First-principles data

[HISS] diamond cubic Si in Fd-3m, S on Si's site next to Sn on Si's site, net spin 0 μB at charge +2 and 1 μB at charge +1 (remark: other motions may carry the capture; such barriers missed their lab check, and real ones can be far lower): Marcus capture barrier (electron capture at charge +2) = 1.99 eV
[HSE] beta-silicon nitride in #176, interstitial H atom (H_i), total magnetization (μB): 1 for q = 0, 0 for q = -1, metastable minimum for q = -1 (remark: one charge is never the lowest (negative U); other motions may carry the capture; one vibration describes it poorly; such barriers missed their lab check, and real ones can be far lower): Marcus capture barrier (electron capture at charge 0) = 0.18 eV
[HSE] monoclinic hafnium oxide in #14, Cr atom occupying a Hf lattice site (Cr_Hf), net magnetization 2 μB (q = +2), 1 μB (q = +1) (remark: the same atoms are lower as another defect; the host also self-traps holes; from an extrapolated curve; such barriers missed their lab check, and real ones can be far lower): Marcus capture barrier (hole capture at charge +1) = 0.13 eV
[HISS] 4H-silicon carbide in #186, Hg atom occupying a Si lattice site (Hg_Si), at the h site of Si, total magnetic moment 2 μ_B for q = 0 and 1 μ_B for q = -1 (remark: such barriers missed their lab check, and real ones can be far lower): Marcus capture barrier (hole capture at charge -1) = 0.66 eV